Benchmark for SnSSe (P-3m1)

Lattice constant a
- calculated, rev-vdW-DF2: 3.774 Å
- calculated, PBE+D3(BJ): 3.754 Å
- calculated, r2SCAN+D3(BJ): 3.742 Å
- measured: 3.708 Å (hexagonal, single crystal, first of two samples)
- measured: 3.723 Å (CdI2 type (C6))

Lattice constant c
- calculated, PBE+D3(BJ): 11.81 Å
- calculated, r2SCAN+D3(BJ): 12.18 Å
- measured: 6.048 Å (single crystal)
- measured: 6.05 Å (CdI2 type (C6))
- measured: 6.047 Å (CdI2 type (C6))